First-principles data

CsGaP (Immm), (100) surface, 5.8 Å film by r2SCAN (remark: doubtful: the run may have ended in a false, metastable or unconverged electronic or spin state) => near-Fermi-level density of states (DOS, window half-width ≈ 0.2 eV) 0.825 states/eV per atom
TaPt₄ (I4/m, no. 87) by PBEsol => near-Fermi-level density of states (DOS, window half-width ≈ 0.2 eV) 1.025 states/eV per atom, Voigt–Reuss–Hill shear modulus 106.2 GPa, Young's modulus E in the Hill approximation 283.6 GPa, elastic tensor component C11 411.0 GPa, elastic tensor component C12 210.7 GPa, elastic tensor component C13 237.6 GPa
YNiSn (P6̄2m, no. 189), (101̄0) slab, film thickness 6.2 Å by LDA => near-Fermi-level density of states (DOS, window half-width ≈ 0.2 eV) 0.848 states/eV per atom
Ti₆Ir₅ (Cmmm, no. 65), (010) slab, film thickness 6.3 Å by r2SCAN => near-Fermi-level density of states (DOS, window half-width ≈ 0.2 eV) 0.582 states/eV per atom
BaMgCu (P4/nmm), (101) surface, 7.8 Å film by HSE06 => near-Fermi-level density of states (DOS, window half-width ≈ 0.2 eV) 0.576 states/eV per atom
Cr₂Rh₃Zn (P4/mmm, no. 123) by vdW-DF-C09 => near-Fermi-level density of states (DOS, window half-width ≈ 0.2 eV) 1.076 states/eV per atom, spin polarization near EF 80.58 %, largest local spin magnetic moment μ_spin 2.332 μB
Ba₂MgAu (R3m, no. 160) by r²SCAN+SOC => near-Fermi-level density of states (DOS, window half-width ≈ 0.2 eV) 0.901 states/eV per atom, mean Fermi velocity ⟨vF⟩ 3.304 10⁵ m/s
IrPdGe₂ (Pmn2₁, no. 31), (010) slab, film thickness 11.1 Å by optB88-vdW => near-Fermi-level density of states (DOS, window half-width ≈ 0.2 eV) 0.465 states/eV per atom
VCo₃Ga₂ (P4/mmm, no. 123) by HSE06 => near-Fermi-level density of states (DOS, window half-width ≈ 0.2 eV) 0.402 states/eV per atom
Fe₂Ir₅Ni₂, thin film exposing the (001) face, thickness t ≈ 11 Å (ordered-cell indices) by vdW-DF-C09 (remark: not the ground state) => near-Fermi-level density of states (DOS, window half-width ≈ 0.2 eV) 1.235 states/eV per atom, spin polarization near EF 0.51 %, largest local spin magnetic moment μ_spin 2.853 μB
Sc₄PdIn₃, thin film exposing the (110) face, slab thickness of about 9 Å, indexed in the ordered cell, In atoms nearest the surface replaced with Tl by HSE12s => near-Fermi-level density of states (DOS, window half-width ≈ 0.2 eV) 0.569 states/eV per atom
AuAg₄ (R3̄m, no. 166), (101̄1) slab, film thickness 7.4 Å by HSE12s => near-Fermi-level density of states (DOS, window half-width ≈ 0.2 eV) 0.234 states/eV per atom
Rh₃Al₄ (R3̄m, no. 166), (0001) slab, film thickness 6.7 Å by r2SCAN => near-Fermi-level density of states (DOS, window half-width ≈ 0.2 eV) 0.477 states/eV per atom
Au₄AgSn, thin film exposing the (010) face, slab thickness of about 13 Å, indexed in the ordered cell, Au atoms nearest the surface replaced with Pd by HSE06 => near-Fermi-level density of states (DOS, window half-width ≈ 0.2 eV) 0.274 states/eV per atom
AuSb (R3̄m, no. 166), (112̄0) slab, film thickness 4.1 Å by HSE06 => near-Fermi-level density of states (DOS, window half-width ≈ 0.2 eV) 0.218 states/eV per atom
Fe₅Ni₆Ge, thin film exposing the (001) face, slab thickness of about 10 Å, indexed in the ordered cell, Fe atoms nearest the surface replaced with Co by HSE06 => near-Fermi-level density of states (DOS, window half-width ≈ 0.2 eV) 0.279 states/eV per atom, spin polarization near EF -16.30 %, largest local spin magnetic moment μ_spin 3.334 μB